DFT results

crystal, symmetry, method, remark, result
hafnium molybdenum antimonide HfMoSb4, #8, r2SCAN+rVV10, -, mean atomic volume 22.8 Å^3/atom
Nb-Ni-Rh compound NbNi4Rh, #8, DFT (r2SCAN), the magnetic order is undecided, magnetic moment per atom 0.24 Bohr magnetons per atom